Simulation summary

Crystal, Symmetry, Functional, Result
K2PbBi2, Ibam, PBEsol, formation enthalpy -0.2 eV per atom
Mg4Pd2SnGe, P-6m2, HSE12, density of electronic states g(E) within roughly 0.2 eV on either side of the Fermi level 0.189 states/eV per atom